| compound | space group | theory | average distance from Rb to its 9 nearest neighbors [Å] |
|---|---|---|---|
| Cs3RbGe2Cl6Br2 | Amm2 | HSE06 | 3.596 |
| Cs3RbCa2H8 | Amm2 | HSE06 | 3.186 |